Simulation summary

Formula & Functional & Remark & Molar reaction enthalpy Δ$_r$H at T = 298 K [kJ mol⁻¹] \\
\hline
gas-phase silylation reaction RuOF$_4$ + SiHCl$_3$ → RuO(SiCl$_3$)F$_3$ + HF & CCSD(T)//ωB97X-D3(BJ) & not checked against measurements; a species has a lower, rearranged form & -99.1 \\
gas-phase formation of MoH$_2$Cl$_3$ and AlH$_2$Cl from MoHCl$_4$ and AlH$_3$ via ligand exchange & r2SCAN-D4//ωB97X-D3(BJ) & not checked against measurements & -100.9 \\